* weberite-type La3NbO7 (space group Pnma, no. 62), temp. 300 K: r²SCAN phonon thermal conductivity in the a direction inside one 100 nm grain 2.0 W m⁻¹ K⁻¹, intragrain lattice thermal conductivity along b for a grain size of 100 nm 1.5 W m⁻¹ K⁻¹, lattice thermal conductivity along the c axis within a single 100 nm grain 1.4 W m⁻¹ K⁻¹
* NaNdS2 (space group R-3m, no. 166): r²SCAN vibrational free energy at 50 K 31 meV/atom, vibrational free energy at 100 K 27 meV/atom, vibrational free energy at 200 K 9 meV/atom, vibrational free energy at 298 K -20 meV/atom, vibrational free energy at 600 K -153 meV/atom, vibrational free energy at 1000 K -388 meV/atom
* InAlWO6 (space group P-31c, no. 163): r²SCAN ion-clamped dielectric constant 4.60, ε_ion 17.5, optical index n 2.14, linear birefringence 0.110, optical reflectivity at photon energies below E_g 0.132, α_e 12.9 Å³ per formula unit
* CaYO(BO3) (space group Pnma, no. 62): r²SCAN frequency of the highest polar LO mode 1364 cm-1
* ordered Zr0.75Ti0.25N (space group Pm-3m, no. 221), N 1s photoelectron line, reference: TiN, in space group 225: r²SCAN core-level binding energy referenced to the Fermi level 397.19 eV, XPS chemical shift 0.02 eV, initial-state contribution to the binding energy shift 0.01 eV, final-state contribution to the CLS 0.00 eV
* MoO2F2 (space group Cmcm), electrons: r²SCAN with spin–orbit coupling thermopower at 300 K for a doping level of 1e+18 cm⁻³ -609 μV K⁻¹, thermopower at 300 K for a doping level of 1e+19 cm⁻³ -411 μV K⁻¹, thermopower at 300 K for a doping level of 1e+20 cm⁻³ -214 μV K⁻¹, thermopower at 300 K for a doping level of 1e+21 cm⁻³ -66 μV K⁻¹
* CaCoFeF6 (space group P4_2nm, no. 102): r²SCAN+U Ca-projected mean phonon frequency 241 cm-1, Co-projected mean phonon frequency 213 cm-1, Fe-projected mean phonon frequency 210 cm-1, F-projected mean phonon frequency 270 cm-1
* Ga2TeSe2 (space group I41md), at 300 K: r²SCAN+rVV10 median mean free path of heat-carrying phonons 110 nm, thermal-conductivity-weighted median phonon group velocity 1.7 km/s, median lifetime of the phonons responsible for heat conduction 61 ps
* Sn3F8 (space group P2_1/c, no. 14): r²SCAN and r²SCAN+rVV10 ε_s 15.2
* MnFe(PO4)2 (space group Pmc2_1, no. 26): r²SCAN+U and HSE06 second-order elastic constant C44 50.9 GPa, second-order elastic constant C55 48.5 GPa, second-order elastic constant C66 22.3 GPa
* SbO2F (space group C2/c), at 600 K: r²SCAN phonon thermal conductivity in the a direction inside one 100 nm grain 6.2 W m⁻¹ K⁻¹, intragrain lattice thermal conductivity along b for a grain size of 100 nm 6.3 W m⁻¹ K⁻¹, lattice thermal conductivity along the c axis within a single 100 nm grain 9.1 W m⁻¹ K⁻¹
* RbCuBr3 (space group I4/mmm, no. 139): r²SCAN+rVV10 root-mean-square displacement of Rb along one axis at 298 K 0.173 Å, root-mean-square displacement of Cu along one axis at 298 K 0.136 Å, root-mean-square displacement of Br along one axis at 298 K 0.161 Å
* CuScS2 (space group P3m1, no. 156), mobile holes (h⁺): HSE06 with spin–orbit coupling thermopower at 300 K for a doping level of 1e+18 cm⁻³ 586 μV K⁻¹, thermopower at 300 K for a doping level of 1e+19 cm⁻³ 389 μV K⁻¹, thermopower at 300 K for a doping level of 1e+20 cm⁻³ 199 μV K⁻¹, thermopower at 300 K for a doping level of 1e+21 cm⁻³ 54 μV K⁻¹
* Sr14Sn3As12 (space group R3, no. 146): r²SCAN+rVV10 and r²SCAN (remark: signs depend on the cell's orientation) piezoelectric matrix element d11 (strain-charge form) 0.8 pC/N, piezoelectric matrix element d14 (strain-charge form) -0.6 pC/N, piezoelectric matrix element d15 (strain-charge form) -3.4 pC/N, piezoelectric matrix element d22 (strain-charge form) 2.4 pC/N, piezoelectric matrix element d31 (strain-charge form) 2.4 pC/N, piezoelectric matrix element d33 (strain-charge form) -10.2 pC/N
* Cu2PdO4 (space group P-1, no. 2), temp. 600 K: r²SCAN 50% thermal conductivity accumulation frequency at 100 nm grain size 97 cm-1, 90% thermal conductivity accumulation frequency at 100 nm grain size 229 cm-1
* BiGaTe (space group Pm, no. 6): r²SCAN+rVV10 and r²SCAN (remark: signs depend on the cell's orientation) piezoelectric matrix element d31 (strain-charge form) -0.1 pC/N, piezoelectric matrix element d32 (strain-charge form) -2.0 pC/N, piezoelectric matrix element d33 (strain-charge form) 11.4 pC/N, piezoelectric matrix element d35 (strain-charge form) 2.2 pC/N